Computed values

(01-15) Hf3Sc2B2C4 surface in R-3m by r²SCAN -> work function Φ 3.35 eV
Ni5Zn8 in I-43m, (110) surface, no spin by r²SCAN -> work function Φ 4.74 eV
Co24Al5 in I-43m, (110) surface by r²SCAN -> work function Φ 4.61 eV
(113) ZnPt2 surface in P2/m by r²SCAN -> work function Φ 5.22 eV
Mn2C in P-31m, (21-31) surface by r²SCAN -> work function Φ 3.97 eV
(110) CoYGe2 surface in Cmcm, no spin by r²SCAN -> work function Φ 3.45 eV
(112) CoTaSi surface in Pnma, no spin by PBEsol -> work function Φ 4.68 eV
(111) Ni2Zr2Hf surface in P4/mbm, no spin by r²SCAN -> work function Φ 3.96 eV
(10-12) V3FeN4 surface in P6_3/mmc by r²SCAN -> work function Φ 4.22 eV
(100) AlRu6Ti3Ge2 surface in Immm by r²SCAN -> work function Φ 4.40 eV
(201) L10 IrTa surface by r²SCAN -> work function Φ 4.60 eV
(101) CuLu surface in Cmcm by r²SCAN -> work function Φ 3.56 eV
(221) TcTi2Si2 surface in P4/mbm by r²SCAN -> work function Φ 4.37 eV
MoC (molybdenum monocarbide) in Immm, (001) surface plane by r²SCAN -> work function Φ 5.34 eV; vs lab value: MoC (phase not stated): work function 3.8 eV
(10-14) TiZrN2 surface in R-3m by r²SCAN -> work function Φ 3.38 eV
(010) Fe2Zr3Ge2Si surface in Cmcm by r²SCAN -> work function Φ 3.69 eV